Calculated properties

r²SCAN+rVV10 gives polar orthorhombic (Pca21) HfO₂ with Sc on 3.12% of the cation sites and H on 1.56% of the anion sites (stress-free, Hf₃₁ScO₆₃H SQS supercell, one configuration) a mean displacement of the anions along the polar axis from the cubic fluorite positions of 0.283 Å.
r²SCAN+rVV10 predicts that Pca2₁ Hf₀.₅Zr₀.₅O₂ with 6.25% Er on cation sites, compensated by vacancies on 1.56% of O sites ((111) film, 0% biaxial strain, one Hf₁₅Zr₁₅Er₂O₆₃ SQS) has a mean displacement of the anions along the polar axis from the cubic fluorite positions of 0.271 Å.
r²SCAN+rVV10 predicts that polar orthorhombic Hf₀.₅Zr₀.₅O₂ (space group Pca2_1) with 6.25% of the cations replaced by Y and 6.25% by Ta ((001) film, 0% biaxial strain, one Hf₁₄Zr₁₄Y₂Ta₂O₆₄ SQS) has a mean displacement of the anions along the polar axis from the cubic fluorite positions of 0.284 Å.
r²SCAN+rVV10 gives Pca2₁ ZrO₂ with 12.5% Gd on cation sites, compensated by vacancies on 3.12% of O sites ((111) film, +2% biaxial strain, one Zr₂₈Gd₄O₆₂ SQS) (remark: the polar phase is strongly distorted; a more distorted form of the stress-free polar phase is lower) a mean displacement of the anions along the polar axis from the cubic fluorite positions of 0.206 Å.